DFT-r2SCAN run on Ga7Zn5Ca (Imm2) finished: Drude plasma frequency = 6.52 eV, Fermi velocity vF (rms) = 9.67 ×10⁵ m/s, product of resistivity and mean free path = 11.8 ×10⁻¹⁶ Ω m², lowest Drude plasma frequency = 6.12 eV, ωp,max = 6.86 eV, figure of merit ρλ along the optimal transport axis = 11.0 ×10⁻¹⁶ Ω m²
r2SCAN+rVV10 run on Pa6P2Te3S (C2/m) finished: protactinium 6d occupation number per atom = 3.1, protactinium 5f occupation number per atom = 1.7, barycentre of the filled part of the Pa 5f band referenced to the Fermi energy = -1.06 eV, phosphorus 3p occupation number per atom = 3.1, barycentre of the filled part of the P 3p band referenced to the Fermi energy = -3.59 eV, tellurium 5s occupation number per atom = 1.5